Simulation summary

- Co<sub>5</sub>MnAu<sub>6</sub>O<sub>12</sub> (C2/m): r2SCAN+U shear elastic modulus 59 GPa, elastic modulus 160 GPa
- NbPd<sub>2</sub>Pt (Pmmn): DFT-r2SCAN shear elastic modulus 76 GPa, elastic modulus 206 GPa
- GeAs<sub>4</sub>Te<sub>7</sub> (P-3m1): r2SCAN+rVV10 shear elastic modulus 26 GPa, elastic modulus 64 GPa
- ZnGa<sub>6</sub>Ge<sub>2</sub>S<sub>14</sub> (C2): DFT-r2SCAN shear elastic modulus 27 GPa, elastic modulus 67 GPa